First-principles data

When a Zn vacancy near the amorphous HfO₂/amorphous InGaZn₄O₇ interface (a-InGaZn₄O₇ side of interface 1, d = 2.2 Å) is calculated with TASK (remark: one site in one model; the glass itself may hold the carrier; the defect moves or rebonds away from this site; includes a wider rearrangement of the stack; a lower state of another sort isn't counted; the same calculation in HSE06 missed its lab check), the (+1/-2) charge transition level above the a-InGaZn₄O₇ VBM is 0.42 eV.